Simulation summary

| Formula | Symmetry | Functional | Formation energy [eV per atom] |
|---|---|---|---|
| AuCN | P6mm, #183 | RPA@r2SCAN | 0.45 |
| ordered Hf0.25Zr0.25Ti0.5N | Cmmm, #65 | TM | -1.81 |